{"formula": "gas-phase dissociative electron attachment e⁻ + GeH2(NMe2) → GeH(NMe2)⁻ + H", "xc": "CCSD(T)//ωB97X-D3(BJ)", "remark": "not checked against measurements", "thermochemical threshold energy at 0 K [eV]": 1.41}
{"formula": "gas-phase dissociative ionization e⁻ + SiMe2Br → SiMe2 + Br⁺ + 2 e⁻", "xc": "ωB97M-V//ωB97X-D3(BJ)", "remark": "not checked against measurements", "thermochemical threshold energy at 0 K [eV]": 14.64}
{"formula": "gas-phase ion-pair formation e⁻ + RuCpEt(CO)2 → RuCpEt(CO)⁻ (rearranged) + CO⁺ + e⁻", "xc": "ωB97M-V//ωB97X-D3(BJ)", "remark": "not checked against measurements", "thermochemical threshold energy at 0 K [eV]": 14.89}
{"formula": "gas-phase dissociative ionization e⁻ + SiF(NHMe) → SiF + NHMe⁺ (rearranged) + 2 e⁻", "xc": "B2GP-PLYP-D3(BJ)//ωB97X-D3(BJ)", "remark": "not checked against measurements", "thermochemical threshold energy at 0 K [eV]": 10.33}
{"formula": "reaction VO(NH2)3(g) + e⁻ → VO(NH2)2(g) + NH2⁻(g)", "xc": "ωB97M-V//ωB97X-D3(BJ)", "remark": "not checked against measurements; unsure, as CCSD(T) disagrees", "thermochemical threshold energy at 0 K [eV]": 2.24}
{"formula": "the gas-phase ion-pair formation e⁻ + AlMe(NEt2) → Al(NEt2)⁺ + CH3⁻ + e⁻", "xc": "CCSD(T)//ωB97X-D3(BJ)", "remark": "not checked against measurements", "thermochemical threshold energy at 0 K [eV]": 9.30}
{"formula": "gas-phase DEA reaction In(O)H + e⁻ → InH⁻ + O", "xc": "PBE0-D3(BJ)//ωB97X-D3(BJ)", "remark": "not checked against measurements", "thermochemical threshold energy at 0 K [eV]": 2.87}
{"formula": "the gas-phase dissociative ionization e⁻ + WPhF5 → WF5⁺ + Ph + 2 e⁻", "xc": "B2GP-PLYP-D3(BJ)//ωB97X-D3(BJ)", "remark": "not checked against measurements", "thermochemical threshold energy at 0 K [eV]": 11.67}